Computed values

formula, system, functional, remark, relative electronic energy of the singlet (triplet = 0) [eV]
gaseous VCpF⁺, "triplet, cation of: (cyclopentadienyl)fluorovanadium", r2SCAN-D4//ωB97X-D3(BJ), "the singlet is spin-contaminated, so the true gap is probably about twice this", 0.13
gaseous Cu(OH)(iPr-amd)⁺, "triplet, cation of: (N,N'-diisopropylacetamidinato)(hydroxo)copper", r2SCAN-D4//ωB97X-D3(BJ), "the singlet is spin-contaminated, so the true gap is probably about twice this", 0.11